DFT results

According to r2SCAN+U, SrMgNiF6 in P-31c has an average self-force constant of Sr of 123 N/m, an average self-force constant of Mg of 205 N/m, an average self-force constant of Ni of 250 N/m and an average self-force constant of F of 110 N/m. At the r²SCAN level, CuMg14AlO16 in Pmmm (at 300 K) shows a median MFP of heat-carrying phonons of 54 nm, a median group velocity of heat-carrying phonons of 5.2 km/s and a median lifetime of heat-carrying phonons of 9.4 ps. At the r2SCAN+rVV10 level, SrCaMgBi2 in Cmc21 (at 300 K) shows a median velocity of phonons carrying heat along the worst-conducting direction of 1.1 km/s and a κ-weighted median phonon lifetime for transport along the least conductive direction of 15 ps. According to r²SCAN, Sr4HfTi3O12 in Cmmm, #65 (remark: has imaginary modes; without LO-TO splitting) has a top zone-centre optical mode of 845 1/cm. At the r²SCAN level, 3R-MoSe2 shows a m_h* (Fröhlich model) of 0.92 mₑ and an electron Fröhlich mass of 0.64 mₑ. At the r²SCAN level, Ag2ZnSiSe4 in I-4, #82 (evaluated at temperature T = 300 K) shows a κ_L along a of 0.61 W m-1 K-1, a lattice thermal conductivity along the b axis of 0.61 W m-1 K-1 and a LTC along the c-axis of 0.46 W m-1 K-1. According to r²SCAN, Cu2CdSiSeS3 in Cm, #8 (remark: signs depend on the cell's orientation) has a d31 (SHG) of 13.8 pm/V, a d33 (SHG) of 8.25 pm/V, a d11 (SHG) of 5.37 pm/V, a d13 (SHG) of 3.15 pm/V, a d32 (SHG) of -2.84 pm/V and a d12 (SHG) of 0.67 pm/V. At the HSE level, AgAlO2 in P63/mmc shows a high-frequency dielectric constant of 4.89, a refractive index n of 2.21, a refractive index anisotropy (Δn) of 0.091, a sub-bandgap reflectance of 0.142 and an optical polarizability of 5.93 Å³ per formula unit.